Calculations on the reaction Ru(EtCp)* + H2 → RuH(EtCp)* + H* (with that H on an atom that held the fragment) on amorphous MoO3 with 4.1 OH per nm² (a model of molybdenum's native oxide), carrying the product of O-H* + Ru(EtCp)2 → O-Ru(EtCp)* + EtCpH (1.46 nm² cell) with r2SCAN+rVV10 (remark: not checked against measurements; from a constrained structure, not a true saddle; one patch of a glass that a learned potential made; the reference surface relaxed to a lower form) yield an activation barrier from the adsorbed state of 0.73 eV and an E_TS relative to the separated reactants of 0.64 eV. With transition-state theory on HSE06-D3(BJ)//r2SCAN+rVV10, we obtain for the reaction Hf(NMe2)4 → HfC8H24N4(H)* (in which the surface's O-H bond parts, with what it took from the surface in brackets; Hf(NMe2)4 = tetrakis(dimethylamido)hafnium) at a full inhibitor layer of (3-aminopropyl)triethoxysilane (bound by APTES + H* → SiC7H18NO2* + C2H6O; 1.7 per nm²), less one molecule per cell, on a-HfO2 with an OH site density of 6.7 sites/nm² (at a gas pressure of 10 Pa, in a 1.19 nm² simulation cell) (remark: not checked against measurements; from a constrained structure, not a true saddle; one patch of a glass that a learned potential made; the product can fall back, so it assumes a further step that takes 1 s; the reference layer relaxed to a lower form; with estimated vibrations) a log10 of net reaction events per site per second at 150 °C, disregarding competing reactions of 4.0, a log10 of net reaction events per site per second at 250 °C, disregarding competing reactions of -0.1 and a log10 of net reaction events per site per second at 350 °C, disregarding competing reactions of -3.4. With RPBE//r2SCAN+rVV10, we obtain for the reaction C4H11OSi* + H2 → SiMe3(OMe) + H* at a full inhibitor layer of methoxytrimethylsilane (bound by SiMe3(OMe) → SiC4H11O* + ½ H2; 2.5 per nm²) on bare Ru(0001) (1.57 nm² cell) (remark: r2SCAN+rVV10 missed its lab check on layers' densities and losses; a barrierless path may exist; a higher saddle may lie on the way; some of the layer's molecules broke further as it was packed) an E_TS relative to the separated reactants of 0.29 eV and a largest barrier from a minimum on the path itself of 0.80 eV. Calculations on the reaction [CH2O3S]H* + RuO4 → [CH2O3S]ORuO2(OH)* at a full inhibitor layer of methanesulfonic acid (bound by MeSO3H → CH3SO3* + ½ H2; 5.6 per nm²) on bare TiN(100) slab (surface cell area 1.78 nm²) with optB88-vdW//r2SCAN+rVV10 (remark: not checked against measurements; an unconfirmed saddle; its electronic state is in doubt; the adsorbed precursor is ionized, so this holds only at about one per cell) yield an activation barrier from the adsorbed state of 1.64 eV. With rev-vdW-DF2//r2SCAN+rVV10, we obtain for tris(acetylacetonato)rhodium adsorbed on bare Cu(111) surface (surface cell area 1.48 nm²) (remark: this method missed its lab check on desorption; a lower, reacted state exists) a molecular adsorption energy (negative if bound) of -0.49 eV. Calculations on the reaction [C8H17O3P]H* + Hf(NMe2)4 → [C8H17O3P]Hf(NMe2)3* + HNMe2 (Hf(NMe2)4 = tetrakis(dimethylamido)hafnium) at a full inhibitor layer of octylphosphonic acid (bound by OctPO3H2 + NH2* → PC8H18O3* + NH3; 4.3 per nm²), less one molecule per cell, on amorphous Si3N4 with 4.3 NH2 and 4.3 NH per 100 Å² of surface (surface cell area 1.16 nm²) with HSE06-D3(BJ)//r2SCAN+rVV10 (remark: not checked against measurements; from a constrained structure, not a true saddle; its edge-sharing tetrahedra may be unusually reactive; one patch of a glass that a learned potential made; the reference layer relaxed to a lower form; the slab has a lower form) yield an E_TS relative to the separated reactants of 0.76 eV and an activation barrier from the adsorbed state of 1.43 eV. With transition-state theory on rev-vdW-DF2//r2SCAN+rVV10, we obtain for the reaction MoO2Cl2 → MoO2Cl* + Cl* at a full inhibitor layer of (dimethylamino)trimethylsilane (bound by SiMe3(NMe2) + H* → SiC3H9* + C2H7N; 2.8 per nm²), less one molecule per cell, on hydroxylated (0001) face of hexagonal wurtzite ZnO with OH in bridging positions at 5.6 groups per nm² (at a gas pressure of 10 Pa, in a 1.44 nm² simulation cell) (remark: not checked against measurements; the polar slab has an unscreened field; with estimated vibrations) an Arrhenius activation energy of the surface reaction starting from the adsorbed state at 400 °C of 0.49 eV, a log10 of the first-order rate constant for reaction of the adsorbed species, in s⁻¹, at 400 °C of 9.5, a log10 of the reverse rate constant in s⁻¹ at 400 °C of 6.8 and a log10 of the site-normalized forward reaction rate in s⁻¹ at 400 °C, treating the reaction as irreversible of 4.2. With rev-vdW-DF2//r2SCAN+rVV10, we obtain for the reaction N-H* + HfCp(NMe2)3 → N-Hf(C5H5)(NMe2)2* + HNMe2 (HfCp(NMe2)3 = (cyclopentadienyl)tris(dimethylamido)hafnium) on SiO2(101) (α-cristobalite, NH2 coverage 4.9 nm⁻²) (surface cell area 1.63 nm²) (remark: r2SCAN+rVV10 missed its lab check on barriers; the slab has a lower form; the surface is metastable, as it has a lower form) an activation barrier from the adsorbed state of 0.61 eV and an E_TS relative to the separated reactants of -0.16 eV. With r2SCAN+rVV10, we obtain for the reaction O-H* + MoO2(acac)2 → O-MoO2(acac)* + Hacac (MoO2(acac)2 = bis(acetylacetonato)dioxomolybdenum) at a full inhibitor layer of acetylacetone (enol) (bound by Hacac + OH* → C5H7O2* + H2O; 3.6 per nm²), less one molecule per cell, on a-Al2O3 with an OH site density of 7.2 sites/nm² (surface cell area 1.11 nm²) (remark: one patch of a glass that a learned potential made; the inhibitors move aside, over an unknown barrier; the slab has a lower form) a partial charge of the reacting H atom at the transition state from Bader analysis of 0.66 e and a partial charge of the reacting Mo atom at the transition state from Bader analysis of 2.77 e. Calculations on RuO4 adsorbed on OH/H-terminated Si(100)-(2×1) (one of each per dimer, all OH on the same side of the dimer row) (surface cell area 1.18 nm²) with HSE06-D3(BJ)//r2SCAN+rVV10 (remark: not checked against measurements; a lower, reacted state exists; an electron probably moves on adsorption) yield a molecular adsorption energy (negative if bound) of -0.90 eV. With r2SCAN+rVV10, we obtain for HfCl4 adsorbed on a full inhibitor layer of phenol (bound by phenol → C6H5O* + ½ H2; 2.7 per nm²), less one molecule per cell, on bare W(110) surface (surface cell area 1.48 nm²) a shortest distance from the molecule's Hf to the surface's W of 2.89 angstrom, an elevation of the precursor's Hf above the highest non-hydrogen atom of the undisturbed layer of 0.2 angstrom and a net Bader charge of the adsorbed molecule of -0.64 e. Calculations on the reaction MoO2Cl2 → MoO2Cl* + Cl* at a full inhibitor layer of acetylacetone (enol) (bound by Hacac + OH* → C5H7O2* + H2O; 2.8 per nm²) on OH-covered wurtzite CoO(0001) (5.7 bridging OH/nm²) as a model for the native oxide on Co (surface cell area 1.40 nm²) with HSE06-D3(BJ)//r2SCAN+rVV10 (remark: not checked against measurements; a lower path may exist; from a constrained structure, not a true saddle; its electronic state is in doubt; the top may be a constrained point on the way into the layer) yield an E_TS relative to the separated reactants of -0.11 eV and a TS energy on the inhibited surface relative to that on the uninhibited surface, each at its best site of 2.46 eV.